Simulation summary

NiSrBaSbO<sub>6</sub> (F-43m) / TM / mean density of states in a window of roughly ±0.4 eV centred on E<sub>F</sub> 0.177 states/eV per atom